DFT results

- V5B2Pb (I4/mcm): DFT-PBEsol D(E) averaged from about 0.4 eV below to about 0.4 eV above E_F 0.642 states/eV per atom
- MgGeNSb (P3m1), neutral N_i, 36-atom simulation cell: DFT-PBE D(E) averaged from about 0.4 eV below to about 0.4 eV above E_F 0.095 states/eV per atom
- WTe2, Br_Te (site 1 of 2) in a sheet, doped with 4.17% bromine: DFT-PBEsol D(E) averaged from about 0.4 eV below to about 0.4 eV above E_F 0.221 states/eV per atom
- LiZrNbCu (Pmm2): DFT-PBE D(E) averaged from about 0.4 eV below to about 0.4 eV above E_F 0.840 states/eV per atom